First-principles data

Task: estimate the PBE0-D3(BJ) on r²SCAN+rVV10 geometries result for the reaction Si-N + NH3 → Si-NH2 + H-N of one molecule with one Si-N bond in a-Si4O5N2 (at one 1.76 Å bond picked as typical, with the attacked Si bonded to 3 O and 1 N, and the leaving N to 3 Si at angles of 111° and 119° to the bond) (remark: the same calculation in r2SCAN+rVV10 missed its lab check on reaction energies; a learned potential made the glass).
Answer: energy of reaction from the separated gas molecule and glass, negative when energetically favored 1.54 eV

Q: What does binary-encounter-Bethe (BEB) theory on Hartree-Fock orbitals with an ωB97M-V threshold give for gaseous Hf(iPr)Cl3 (name: trichloro(isopropyl)hafnium) (remark: not checked against measurements; Hartree-Fock's electronic state may differ from DFT's)?
A: The total electron-impact ionization cross section at 10 eV is 0.0874 Å², the total electron-impact ionization cross section at 12 eV is 0.392 Å², the total electron-impact ionization cross section at 15 eV is 2.02 Å², the total electron-impact ionization cross section at 20 eV is 7.01 Å², the total electron-impact ionization cross section at 30 eV is 13.8 Å² and the total electron-impact ionization cross section at 50 eV is 19.3 Å².

Task: estimate the PBEsol (partly with r²SCAN force constants) + T-matrix and Boltzmann transport result for an Au_Si center in 4H-SiC (4H polytype, hexagonal (h) Si site, charge -1, 2 unpaired electrons, no free-carrier scattering, 1e20 defects/cm³) (remark: the same calculation in r2SCAN missed its lab check on dopants that give free carriers; the defect's scattering is probably a little low; leaves out scattering by the defect's spin or reorientation; from a small supercell, whose images affect the defect strongly; rough, as its distortion may be an artifact of one k-point; the force constants are rough; sensitive to a small gap between the defect's levels).
Answer: mean inverse phonon lifetime at 2 THz from defect-induced force-constant changes alone 1.5 ns⁻¹, mean inverse phonon lifetime at 3 THz from defect-induced force-constant changes alone 10 ns⁻¹, mean inverse phonon lifetime at 4 THz from defect-induced force-constant changes alone 58 ns⁻¹, mean inverse phonon lifetime at 6 THz from defect-induced force-constant changes alone 230 ns⁻¹, mean inverse phonon lifetime at 8 THz from defect-induced force-constant changes alone 170 ns⁻¹ and mean inverse phonon lifetime at 12 THz from defect-induced force-constant changes alone 110 ns⁻¹

Q: What does HSE06 on r²SCAN geometries give for a Zn atom (bonded to 4 O at 1.89 to 2.06 Å) in amorphous multicomponent oxide with In, Ga and Zn cations in a mole ratio of 5:1:3 (defect-free, quenched sample 3) (remark: such values missed their lab check; a learned potential made the glass)?
A: The QCC C_Q for Zn-67 is 24.1 MHz.